bismuth dioxide (BiO₂) [C2/c, monoclinic], +1% uniaxial deformation along [001] / r2SCAN meta-GGA / ΔE vs. the undeformed cell: 0.435 meV per atom / applied uniaxial stress (σ > 0 for tension): 0.954 GPa